Computed values

Task: estimate the r²SCAN+rVV10 result for ordered Rb0.5K0.5HgBr3 (R3).
Answer: energy offset between the first and second valence bands 0.00 eV